Computed values

Po₂Se (space group P6₃mc)
functional: r2SCAN+rVV10
exfoliation energy (E_exf): 25.4 meV Å⁻²
E_exfol/atom: 132 meV per atom
electrostatic potential step across the monolayer: 1.03 eV
monolayer thickness excluding van der Waals radii: 3.58 Å

oxovanadium(V) phosphate (space group P4/n)
functional: r2SCAN+rVV10
exfoliation energy (E_exf): 32.5 meV Å⁻²
E_exfol/atom: 84 meV per atom
monolayer IP: 8.96 eV
electron affinity of an isolated layer: 6.31 eV

IrBrF₂ (space group C2/m)
functional: r2SCAN+rVV10
exfoliation energy (E_exf): 14.7 meV Å⁻²
E_exfol/atom: 52 meV per atom
monolayer IP: 6.24 eV

YPSe₂S₂ (space group P1̄)
functional: r2SCAN+rVV10
exfoliation energy (E_exf): 15.2 meV Å⁻²
E_exfol/atom: 55 meV per atom
monolayer IP: 6.64 eV
electron affinity of an isolated layer: 4.27 eV
monolayer thickness excluding van der Waals radii: 5.23 Å

Co₂MnO₆ (space group P1̄)
functional: r2SCAN+U+rVV10
exfoliation energy (E_exf): 22.2 meV Å⁻²
E_exfol/atom: 51 meV per atom
monolayer IP: 8.82 eV
electron affinity of an isolated layer: 7.02 eV

TiSnO3 (space group P21/m)
functional: r2SCAN+rVV10
exfoliation energy (E_exf): 40.1 meV Å⁻²
E_exfol/atom: 98 meV per atom
exfoliation energy of the unrelaxed monolayer: 52.0 meV Å⁻²

gallium monosulfide (space group R3m)
functional: r2SCAN+rVV10
exfoliation energy (E_exf): 15.4 meV Å⁻²
E_exfol/atom: 43 meV per atom
monolayer IP: 6.49 eV
electron affinity of an isolated layer: 3.69 eV

platinum(IV) selenide (space group P3̄m1)
functional: r2SCAN+rVV10
exfoliation energy (E_exf): 21.9 meV Å⁻²
E_exfol/atom: 88 meV per atom
monolayer IP: 5.96 eV

thorium triselenide (space group P2₁/m)
functional: r2SCAN+rVV10
exfoliation energy (E_exf): 17.6 meV Å⁻²
E_exfol/atom: 53 meV per atom
monolayer IP: 6.30 eV

BeNH (space group P4/nmm)
functional: r2SCAN+rVV10
exfoliation energy (E_exf): 23.8 meV Å⁻²
E_exfol/atom: 37 meV per atom
monolayer IP: 4.28 eV
electron affinity of an isolated layer: 0.52 eV
monolayer thickness excluding van der Waals radii: 3.64 Å

BiPCl (space group C2/m)
functional: r2SCAN+rVV10
exfoliation energy (E_exf): 22.8 meV Å⁻²
E_exfol/atom: 76 meV per atom
exfoliation energy E_exf referenced to a more stable stacking sequence: 27.4 meV Å⁻²

Y₃TeI₇ (space group P3m1)
functional: r2SCAN+rVV10
exfoliation energy (E_exf): 12.2 meV Å⁻²
E_exfol/atom: 71 meV per atom
electrostatic potential step across the monolayer: 0.25 eV
monolayer thickness excluding van der Waals radii: 3.59 Å

SrNi (space group P6₃/mmc)
functional: r2SCAN+rVV10
exfoliation energy (E_exf): 49.9 meV Å⁻²
E_exfol/atom: 177 meV per atom
monolayer density of states at the Fermi level: 0.37 per eV per atom
monolayer WF: 2.95 eV
net magnetisation M of the isolated layer: 0.57 μB per formula unit

ScInBr₄ (space group C2/m)
functional: r2SCAN+rVV10
exfoliation energy (E_exf): 12.4 meV Å⁻²
E_exfol/atom: 66 meV per atom
monolayer IP: 5.98 eV
electron affinity of an isolated layer: 4.40 eV

C₁₀H₁₆CaCuO₁₀ (space group P1̄)
functional: r2SCAN+rVV10
exfoliation energy (E_exf): 11.9 meV Å⁻²
E_exfol/atom: 14 meV per atom
monolayer IP: 5.55 eV
electron affinity of an isolated layer: 3.69 eV

Sb3SI4Cl3 (space group P3m1)
functional: r2SCAN+rVV10
exfoliation energy (E_exf): 9.9 meV Å⁻²
E_exfol/atom: 53 meV per atom
exfoliation energy E_exf referenced to a more stable stacking sequence: 10.5 meV Å⁻²

Pb₂PuI₆ (space group C2/m)
functional: r2SCAN+rVV10
exfoliation energy (E_exf): 11.2 meV Å⁻²
E_exfol/atom: 68 meV per atom
monolayer IP: 3.54 eV

BaNiCl₅ (space group Immm)
functional: r2SCAN+U+rVV10
exfoliation energy (E_exf): 16.1 meV Å⁻²
E_exfol/atom: 74 meV per atom
monolayer IP: 7.51 eV
electron affinity of an isolated layer: 7.03 eV

calcium hexafluoroarsenate (space group P4̄m2)
functional: r2SCAN+rVV10
exfoliation energy (E_exf): 9.3 meV Å⁻²
E_exfol/atom: 17 meV per atom
monolayer IP: 10.99 eV
electron affinity of an isolated layer: 4.32 eV

C₃₀H₂₆Co₃O₁₆ (space group P1̄)
functional: r2SCAN+rVV10
exfoliation energy (E_exf): 14.8 meV Å⁻²
E_exfol/atom: 13 meV per atom
monolayer IP: 3.73 eV
electron affinity of an isolated layer: 2.53 eV

NiSe (space group R-3m)
functional: r2SCAN+rVV10
exfoliation energy (E_exf): 31.1 meV Å⁻²
E_exfol/atom: 91 meV per atom
monolayer density of states at the Fermi level: 0.70 per eV per atom
monolayer WF: 4.90 eV
monolayer thickness excluding van der Waals radii: 3.23 Å

HfSn₂F₈ (space group C2/m)
functional: r2SCAN+rVV10
exfoliation energy (E_exf): 12.5 meV Å⁻²
E_exfol/atom: 40 meV per atom
monolayer IP: 6.71 eV

hafnium(IV) sulfide (space group P3̄m1)
functional: r2SCAN+rVV10
exfoliation energy (E_exf): 18.0 meV Å⁻²
E_exfol/atom: 68 meV per atom
monolayer IP: 6.70 eV

silicon monophosphide (space group Cmc2₁)
functional: r2SCAN+rVV10
exfoliation energy (E_exf): 16.3 meV Å⁻²
E_exfol/atom: 49 meV per atom
monolayer IP: 6.06 eV
electron affinity of an isolated layer: 3.91 eV

vanadium(IV) sulfide (space group R3̄m)
functional: r2SCAN+rVV10
exfoliation energy (E_exf): 22.6 meV Å⁻²
E_exfol/atom: 69 meV per atom
exfoliation energy E_exf referenced to a more stable stacking sequence: 23.8 meV Å⁻²
monolayer IP: 5.74 eV

AcMgGeBr (space group R3̄m)
functional: r2SCAN+rVV10
exfoliation energy (E_exf): 12.5 meV Å⁻²
E_exfol/atom: 28 meV per atom
monolayer IP: 4.70 eV

Th(C₂O₄)₂·2H₂O (space group C2/c)
functional: r2SCAN+rVV10
exfoliation energy (E_exf): 30.1 meV Å⁻²
E_exfol/atom: 66 meV per atom
exfoliation energy of the unrelaxed monolayer: 42.6 meV Å⁻²
monolayer IP: 6.79 eV

CaRuB (space group P4/nmm)
functional: r2SCAN+rVV10
exfoliation energy (E_exf): 61.7 meV Å⁻²
E_exfol/atom: 163 meV per atom
monolayer density of states at the Fermi level: 0.58 per eV per atom
monolayer WF: 3.19 eV
monolayer thickness excluding van der Waals radii: 4.32 Å

Sr₆PN (space group C2/m)
functional: r2SCAN+rVV10
exfoliation energy (E_exf): 55.1 meV Å⁻²
E_exfol/atom: 330 meV per atom
monolayer density of states at the Fermi level: 1.07 per eV per atom
monolayer WF: 2.84 eV
monolayer thickness excluding van der Waals radii: 3.70 Å

In₂ZrI₆ (space group R3̄)
functional: r2SCAN+rVV10
exfoliation energy (E_exf): 12.6 meV Å⁻²
E_exfol/atom: 79 meV per atom
monolayer IP: 5.69 eV

Mn(OH)Cl (space group Pnma)
functional: r2SCAN+U+rVV10
exfoliation energy (E_exf): 26.8 meV Å⁻²
E_exfol/atom: 71 meV per atom
monolayer IP: 5.72 eV
electron affinity of an isolated layer: 1.77 eV

Na₂Zr(OH)₆ (space group P3̄)
functional: r2SCAN+rVV10
exfoliation energy (E_exf): 37.0 meV Å⁻²
E_exfol/atom: 74 meV per atom
monolayer IP: 5.97 eV
electron affinity of an isolated layer: 0.95 eV
monolayer thickness excluding van der Waals radii: 3.83 Å